DFT results

According to DFT-PBEsol, trigonal Co<sub>6</sub>Pd (P-3m1, #164) has a C<sub>13</sub> of 134.8 GPa, a C<sub>33</sub> of 425.5 GPa, a C<sub>44</sub> of 93.51 GPa, a maximum local spin moment of 1.789 μ_B and a Hill-averaged Poisson ratio of 0.300. According to SG4, tetragonal ZrBi (P4/nmm, #129) has a C<sub>13</sub> of 54.08 GPa, a C<sub>33</sub> of 132.9 GPa, a C<sub>44</sub> of 42.06 GPa, a Hill-averaged Poisson ratio of 0.268, a longitudinal wave velocity of the polycrystalline aggregate of 3.813 km s⁻¹ and a transverse acoustic velocity v<sub>T</sub> in polycrystalline form of 2.146 km s⁻¹. At the rVV10 level, trigonal Mg<sub>2</sub>SeI<sub>2</sub> (P-3m1, #164) shows a C<sub>13</sub> of 10.88 GPa, a C<sub>33</sub> of 38.57 GPa, a C<sub>44</sub> of 7.96 GPa and a Hill-averaged Poisson ratio of 0.272. At the DFT-PBEsol level, tetragonal RhCo (P4mm, #99) shows a C<sub>13</sub> of 184.3 GPa, a C<sub>33</sub> of 336.4 GPa, a C<sub>44</sub> of 178.3 GPa, a maximum local spin moment of 1.692 μ_B, a Hill-averaged Poisson ratio of 0.266 and a longitudinal wave velocity of the polycrystalline aggregate of 6.164 km s⁻¹.